DFT results

r²SCAN predicts that LaAu₂Si₂ (space group I4/mmm) has a formation energy of -0.59 eV atom⁻¹.
N12 gives CdHgSeTe (space group Pm) a formation energy of -0.30 eV atom⁻¹.
PBEsol gives SnPbSeTe (space group P6₃mc) (remark: doubtful: it includes the strain energy of another functional's geometry) a formation energy of -0.19 eV atom⁻¹.
PET-MAD-S 1.6 (machine-learned potential) gives YPdAu4 (space group R3m) a formation energy of -0.57 eV atom⁻¹.
PET-OMAD-S (machine-learned potential) predicts that Ti₃Pd (space group Cmcm) has a formation energy of -0.31 eV atom⁻¹.
PBEsol gives CdHg₃S₃Te (space group Pmn2₁) a formation energy of -0.27 eV atom⁻¹.
PET-OMat-S (machine-learned potential) predicts that PdPtNi₂Ge₂ (space group P4mm) has a formation energy of -0.42 eV atom⁻¹.
r²SCAN gives InGa2AlAs4 (space group Cm) a formation energy of -0.47 eV atom⁻¹.
r²SCAN predicts that TiWN₂ (space group I4₁/amd) has a formation energy of -0.91 eV atom⁻¹.
LDA predicts that Nb₃Ru₆In₂Ga (space group Immm) (remark: doubtful: it includes the strain energy of another functional's geometry) has a formation energy of -0.32 eV atom⁻¹.
MACE-MPA-0 (machine-learned potential) predicts that BaCa2MgO (space group P4/mmm) has a formation energy of -1.09 eV atom⁻¹.
LDA gives Zn₃Ga (space group R-3m) (remark: doubtful: it includes the strain energy of another functional's geometry) a formation energy of 0.05 eV atom⁻¹.
optPBE-vdW predicts that PdGeTe₄ (space group P2/m) has a formation energy of -0.10 eV atom⁻¹.
PBEsol predicts that Sn₃PbS₈ (space group R-3) has a formation energy of -0.25 eV atom⁻¹.
HSE06 gives Mo₂IrRh (space group P4/mmm) (remark: doubtful: it includes the strain energy of another functional's geometry) a formation energy of -0.28 eV atom⁻¹.
LDA predicts that Ru₃As₂ (space group P-3m1) (remark: doubtful: it includes the strain energy of another functional's geometry) has a formation energy of 0.06 eV atom⁻¹.